Computed values

| Crystal | Symmetry | Theory | Net moment [μB per atom] |
|---|---|---|---|
| orthorhombic Ca2CdBi2 | Cmc2_1, No. 36 | r2SCAN+rVV10 | 0.00 |
| BaSbAs | P21/m | r2SCAN+rVV10 | 0.00 |